Computed values

Calculations on Ba$_{2}$S$_{3}$ in I4$_{1}$md, no. 109 with HSE06@PBE yield a calculated minimum direct band gap of 2.550 eV.